Computed values

When an In atom (bonded to 5 O at 2.08 to 2.31 Å) in amorphous InGaZnO4 (defect-free, quenched sample 1) is calculated with LAK on r2SCAN geometries (remark: such values missed their lab check, which had only other elements; a learned potential made the glass), the C_Q(¹¹⁵In) is -259 MHz.
We ran HSE06 on r2SCAN geometries on an In atom (with a share of the trapped electrons; neighbours O at 2.07, 2.20 and 2.41 Å; H at 2.19 Å; nearest metal Zn at 2.61 Å; 2.18 Å from the defect) at an O vacancy holding one H (charge -1; as H on metal; the missing O was bonded to 1 In, 1 Ga and 1 Zn; nearest metals Ga at 1.6 Å, In at 2.2 Å, Zn at 2.9 Å, In at 3.3 Å and In at 3.5 Å) in a-InGaZnO (In:Ga:Zn = 5:1:6) (remark: such values missed their lab check, which had only other elements; a learned potential made the glass; it may ionize in a larger cell; metals trap two of the electrons, and in HSE06 such forms are almost never as stable as charge +1) and found that its C_Q(¹¹⁵In) is -313 MHz and its η (EFG) is 0.46.
When an In atom (bonded to 6 O; 3.80 Å from the defect) at an O vacancy (charge +2; the missing O was bonded to 3 In and 1 Zn; nearest metals Zn at 2.1 Å, In at 2.2 Å, In at 2.3 Å, In at 2.3 Å and Ga at 3.4 Å) in a-InGaZnO (In:Ga:Zn = 10:1:1) is calculated with LAK on r2SCAN geometries (remark: such values missed their lab check, which had only other elements; a learned potential made the glass), the C_Q(¹¹⁵In) is 213 MHz.
When an In atom (bonded to 6 O; 3.20 Å from the defect) at interstitial H (charge +1; as a hydroxyl; nearest metals In at 2.6 Å, In at 2.6 Å, In at 2.9 Å, In at 3.0 Å and In at 3.2 Å) in a-In2O3 is calculated with LAK on r2SCAN geometries (remark: such values missed their lab check, which had only other elements; a learned potential made the glass), the C_Q(¹¹⁵In) is 109 MHz.